DFT results

With r²SCAN with semicore states, we obtain for an O atom (bonded to 4 In at 2.07 to 2.41 Å) in a-InGaZnO<sub>4</sub> (cooling rate 270 K/ps) (quenched structure 7, no defects) (remark: such values missed their lab check; a learned potential made the glass) a C_Q (e²qQ/h) of ¹⁷O of -3.04 MHz. With transition-state theory on HSE06-D3(BJ)//r²SCAN+rVV10, we obtain for the reaction [C8H17O3P]H* + MoCl5 → [C8H17O3P]MoCl4* + HCl at a full inhibitor layer of octylphosphonic acid (bound by OctPO3H2 + NH2* → PC8H18O3* + NH3; 4.3 per nm²), less one molecule per cell, on a-Si<sub>3</sub>N<sub>4</sub> with an areal density of 4.3 per nm² for NH<sub>2</sub> and 4.3 per nm² for NH (1.16 nm² supercell, gas pressure 10 Pa) (remark: not checked against measurements; a chelated product may be lower; an unconfirmed saddle; its edge-sharing tetrahedra may be unusually reactive; one patch of a glass that a learned potential made; the reference layer relaxed to a lower form; the separated products may be too high; the slab has a lower form; with estimated vibrations) a log10 of the site-normalised net rate (s⁻¹) at 250 °C, parallel reactions not considered of -6.0, a log10 of the site-normalised net rate (s⁻¹) at 400 °C, parallel reactions not considered of -4.9 and a log10 of the site-normalised net rate (s⁻¹) at 550 °C, parallel reactions not considered of -4.1.